Q: What does PBEsol ΔSCF on r2SCAN+rVV10 geometries give for an F atom (bonded to Si; one of 2 alike) of intact adsorbed SiF2 on O-precovered Ru(0001) (0.25 ML, hcp sites, 2×2) (coverage 0.99 per nm²) (remark: not checked against measurements; a bond of the surface opens)?
A: The ΔBE(F 1s) vs. F bonded to Si in SiF2(g) (adsorbate-free surface work function Φ added) is -2.82 eV.

Task: estimate the PBEsol ΔSCF on r2SCAN+rVV10 geometries result for an F atom (in HF, which has no bond to the surface; bonded to H; donating an H bond to O) of reacted ClF3 (split into Cl (on Ti), 2 × F (on Ti) and HF (with H from the slab, with no bond to the surface)) on TiN(111), with a full layer of O in the places of the next N, and H on one O in three (coverage 1.08 per nm²) (remark: not checked against measurements; an idealized termination; other products may be lower).
Answer: ΔEB(F 1s) + Φ(adsorbate-free surface), relative to the average over 3 F bonded to Cl in gaseous ClF3 -4.19 eV

Task: estimate the r2SCAN ΔSCF on r2SCAN+rVV10 geometries result for an F atom (bonded to Hf of the surface; F-surface Hf 1.97 Å) of reacted NF3 (split into NO (with O from the slab, on O) and 3 × F (on Hf)) on hydroxylated monoclinic HfO2 (001) facet with 7.6 μ-OH groups per nm² (coverage 0.95 per nm²) (remark: not checked against measurements; other products may be lower).
Answer: F 1s binding energy shift relative to F bonded to N in gas-phase NF3 -6.20 eV, initial-state component of the F 1s binding energy shift with respect to F bound to N in gaseous NF3 -4.40 eV and F 1s core-level shift minus its initial-state part, relative to F bonded to N in gas-phase NF3 -1.80 eV

Q: What does HSE06 ΔSCF on r2SCAN+rVV10 geometries give for an F atom (bonded to 3 Zn of the surface) of reacted HF (split into F (on Zn) and H (on O)) on fluorinated ZnO(10-10) surface of wurtzite, 11.9 F per nm² (coverage 0.75 per nm²) (remark: not checked against measurements; the surface is metastable, as it has a lower form; other products may be lower)?
A: The F 1s binding energy shift relative to F bonded to H in gas-phase HF is -2.76 eV.

Q: What does r2SCAN ΔSCF on r2SCAN+rVV10 geometries give for an F atom (bonded to Cl) of intact adsorbed ClF3 on hydroxyl-covered anatase TiO2(001) with a terminal OH density of 4.7 × 10¹⁴ cm⁻² (coverage 0.78 per nm²) (remark: not checked against measurements; the real surface's full reconstruction is left out; partly dissociated, with a bond stretched by over 18%; less sure, as electrons probably drifted into a level that the hole pulls down)?
A: The ΔBE F 1s vs. gaseous ClF3 reference averaged over 3 F atoms bonded to Cl is -3.67 eV and the ΔEFS(F 1s) relative to the mean over 3 F atoms bonded to Cl in gaseous ClF3 is -2.35 eV.

Task: estimate the RPBE ΔSCF on r2SCAN+rVV10 geometries result for an F atom (in F4W; bonded to W) of reacted WF6 (split into F4W (on Ta) and 2 × F (on Ta)) on clean Ta(110) surface (coverage 0.81 per nm²) (remark: not checked against measurements; other products may be lower).
Answer: ΔBE(F 1s) vs. F bonded to W in WF6(g) (adsorbate-free surface work function Φ added) -4.07 eV

Q: What does PBEsol ΔSCF on r2SCAN+rVV10 geometries give for an F atom (in F4Mo; bonded to Mo) of the adsorbed product of the step O-H* + O-MoF5* → (O)2MoF4* + HF (earlier: MoF6 binds at O-H and loses F as HF) on amorphous InGaZnO4 with 6.9 OH per nm² (coverage 0.86 per nm²) (remark: not checked against measurements; one small patch, and a learned potential made the glass; the surface is metastable, as it has a lower form; the product may have lower forms)?
A: The F 1s binding energy shift relative to F bonded to Mo in gas-phase MoF6 is -2.73 eV.

Task: estimate the RPBE ΔSCF on r2SCAN+rVV10 geometries result for an F atom (bonded to C; F-C 1.34 Å; one of 2 alike) of intact adsorbed hexafluoroacetylacetone (enol) on bare C54-TiSi2(001) (coverage 0.64 per nm²) (remark: not checked against measurements; the thin slab distorts; the surface is metastable, as it has a lower form).
Answer: core-level F 1s binding-energy shift (relative to F bonded to C in gaseous Hhfac, a mean over 3 such atoms, after adding the adsorbate-free surface's work function) -2.05 eV

Q: What does PBEsol ΔSCF on r2SCAN+rVV10 geometries give for an F atom (bonded to Mo, and to 2 La of the surface) of intact adsorbed MoF6 on hydroxyl-terminated hexagonal La2O3(0001) with a surface OH density of 10.0 nm⁻² (coverage 0.83 per nm²) (remark: not checked against measurements; one of several forms of this termination; the surface is metastable, as it has a lower form; a bond of the surface opens; a little less sure, as it converged slowly)?
A: The F 1s binding energy shift relative to F bonded to Mo in gas-phase MoF6 is -4.98 eV.

Task: estimate the r2SCAN ΔSCF on r2SCAN+rVV10 geometries result for an F atom (bonded to W; one of 5 alike) of intact adsorbed WF6 on (0001) face of beta-Si3N4 bearing 6.0 OH and 6.0 NH species per square nanometre (coverage 0.67 per nm²) (remark: not checked against measurements; the surface is metastable, as it has a lower form; a bond of the surface opens; less sure, as electrons probably drifted into a level that the hole pulls down).
Answer: F 1s binding energy shift relative to F bonded to W in gas-phase WF6 -2.62 eV and F 1s core-level shift minus its initial-state part, relative to F bonded to W in gas-phase WF6 -1.21 eV

Q: What does HSE06 ΔSCF on r2SCAN+rVV10 geometries give for an F atom (bonded to C; one of 6 alike) of intact adsorbed hexafluoroacetylacetone (enol) on clean Cu2O(111) slab (coverage 0.81 per nm²) (remark: not checked against measurements; another termination may be more stable; the surface is metastable, as it has a lower form; includes a rearrangement of the slab; at best metastable, as a reacted form is lower; less sure, as electrons probably drifted into a level that the hole pulls down)?
A: The F 1s binding energy shift with respect to F bonded to C in Hhfac vapor, average of 6 like atoms is -2.00 eV.

Q: What does PBEsol ΔSCF on r2SCAN geometries give for the F_O-v_O complex in α-quartz germanium oxide [P3121] (charge +1, atom: F with 1 Ge at 1.74 Å, part of the defect) (remark: such values missed their lab check, which had only other elements)?
A: The F 1s binding energy minus that of fluorine substituting for oxygen in charge state +1 is -1.82 eV.

Q: What does r2SCAN ΔSCF on r2SCAN+rVV10 geometries give for an F atom (bonded to S; one of 3 alike) of intact adsorbed SF4 on bare (010) surface of NiSi (space group Pnma, b < a and b < c) (coverage 0.89 per nm²) (remark: not checked against measurements; the thin slab distorts; the surface is metastable, as it has a lower form; at best metastable, as a reacted form is lower)?
A: The ΔEB(F 1s) + Φ(adsorbate-free surface), relative to the average over 3 F bonded to S in gaseous SF4 is -4.52 eV, the initial-state part of the F 1s shift (relative to F bonded to S in gaseous SF4, a mean over 3 such atoms, after adding the adsorbate-free surface's work function) is -1.40 eV and the final-state (screening) part of the F 1s shift (relative to F bonded to S in gaseous SF4, a mean over 3 such atoms, after adding the adsorbate-free surface's work function) is -3.12 eV.

Q: What does r2SCAN ΔSCF give for the Ca_La-F_O complex in rhombohedral lanthanum aluminum oxide (charge 0, atom: F with 2 Al at 2.01 to 2.02 Å, 1 Ca at 2.51 Å and 3 La at 2.75 to 3.02 Å, part of the defect) (remark: such values missed their lab check, which had only other elements)?
A: The F 1s binding energy minus that of fluorine substituting for oxygen in charge state +1 is -0.27 eV, the initial-state contribution to the F 1s core-level shift relative to substitutional F on the O site in charge state +1 is -0.33 eV and the final-state component of the F 1s CLS (vs. F_O with q = +1) is 0.06 eV.

Q: What does r2SCAN ΔSCF give for the F_O-Ge_Y complex in bixbyite yttrium(III) oxide (charge -2, on the Y site with 6 O at 2.25 to 2.33 Å, atom: F with 3 Y at 2.20 to 2.38 Å and 4 O at 2.75 to 2.82 Å, part of the defect) (remark: such values missed their lab check, which had only other elements)?
A: The F 1s binding energy minus that of fluorine substituting for oxygen in charge state +1 is -1.85 eV, the initial-state contribution to the F 1s core-level shift relative to substitutional F on the O site in charge state +1 is -1.73 eV and the final-state component of the F 1s CLS (vs. F_O with q = +1) is -0.12 eV.

Q: What does PBEsol ΔSCF on r2SCAN geometries give for Al on Si's site next to F on O's site in ZrSiO4 [I41/amd] (charge 0, atom: F with 1 Al at 1.76 Å and 2 Zr at 2.21 to 2.44 Å, part of the defect) (remark: such values missed their lab check, which had only other elements)?
A: The F 1s binding energy minus that of fluorine substituting for oxygen in charge state +1 is -1.08 eV.

Task: estimate the r2SCAN ΔSCF on r2SCAN+rVV10 geometries result for an F atom (bonded to Al of the surface; the higher in binding energy of 2 such) of reacted hexafluorobutadiene (split into 3 × F (on Al) and C4F3 (on Al and N)) on bare AlN(10-10) (coverage 1.08 per nm²) (remark: not checked against measurements; other products may be lower).
Answer: F 1s core-level shift vs. gas-phase C4F6 (F bonded to C, F–C bond length 1.31 Å) -5.54 eV, initial-state part of the F 1s shift (relative to F bonded to C in gaseous C4F6, F-C 1.31 Å) -4.27 eV and final-state (screening) part of the F 1s shift (relative to F bonded to C in gaseous C4F6, F-C 1.31 Å) -1.27 eV

Task: estimate the PBEsol ΔSCF on r2SCAN+rVV10 geometries result for an F atom (bonded to 3 In of the surface) of reacted ClF3 (split into ClF2 (on In and O) and F (on In)) on clean (111) facet of bixbyite-structured In2O3 (coverage 0.56 per nm²) (remark: not checked against measurements; other products may be lower).
Answer: ΔBE F 1s vs. gaseous ClF3 reference averaged over 3 F atoms bonded to Cl -3.60 eV

Task: estimate the HSE06 ΔSCF on r2SCAN+rVV10 geometries result for an F atom (bonded to Zr of the surface) of reacted hexafluorobutadiene (split into C4F4 (on O and Zr) and 2 × F (on Zr)) on clean (-111) face of ZrO2 in the monoclinic phase (coverage 0.75 per nm²) (remark: not checked against measurements; other products may be lower).
Answer: F 1s core-level shift vs. gas-phase C4F6 (F bonded to C, F–C bond length 1.31 Å) -6.11 eV

Task: estimate the RPBE ΔSCF on r2SCAN+rVV10 geometries result for an F atom (bonded to 3 Rh of the surface; one of 2 alike) of the adsorbed product of the step WF5* → WF4* + F* (earlier: WF6 dissociates at its bond to F) on clean Rh(111) surface (coverage 1.01 per nm²) (remark: not checked against measurements; the product may have lower forms).
Answer: ΔBE(F 1s) vs. F bonded to W in WF6(g) (adsorbate-free surface work function Φ added) -5.47 eV

Q: What does PBEsol ΔSCF on r2SCAN+rVV10 geometries give for an F atom (bonded to 3 Mo of the surface; one of 2 alike) of reacted hexafluorobutadiene (split into C4F4 (on Mo) and 2 × F (on Mo)) on clean Mo(110) surface (coverage 0.89 per nm²) (remark: not checked against measurements; other products may be lower)?
A: The core-level F 1s binding-energy shift (relative to F bonded to C in gaseous C4F6, a weighted mean over 6 such atoms, after adding the adsorbate-free surface's work function) is -4.82 eV.

Task: estimate the PBEsol ΔSCF on r2SCAN+rVV10 geometries result for an F atom (in CF2; bonded to C; one of 2 alike) of reacted CF2 (turned into CF3 (with F from the slab, on Si)) on α-cristobalite SiO2(101) surface with 4.9 F atoms per nm² (coverage 0.61 per nm²) (remark: not checked against measurements; other products may be lower).
Answer: F 1s binding energy shift relative to F bonded to C in gas-phase CF2 -1.89 eV

Q: What does PBEsol ΔSCF on r2SCAN geometries give for the complex formed by a vanadium-for-silicon substitution and an interstitial fluorine atom in 4H-carborundum [P63mc] (4H polytype, charge 0, on the Si site with 4 C at 1.89 to 1.90 Å, atom: F with 2 Si at 1.88 Å, 1 V at 1.90 Å and 6 C at 2.26 to 2.31 Å, part of the defect) (remark: such values missed their lab check, which had only other elements)?
A: The F 1s binding energy minus that of fluorine substituting for carbon in charge state +1 is -2.16 eV.

Q: What does RPBE ΔSCF on r2SCAN+rVV10 geometries give for an F atom (bonded to Ta of the surface) of reacted CF (split into C (on N and Ta) and F (on Ta)) on clean c-TaN(100) with a distorted structure (coverage 0.65 per nm²) (remark: not checked against measurements; the thin slab distorts; the surface is metastable, as it has a lower form; the slab is probably too thin, so it may be 0.4 eV off; other products may be lower)?
A: The ΔBE(F 1s) vs. F bonded to H in HF(g) (adsorbate-free surface work function Φ added) is -6.87 eV.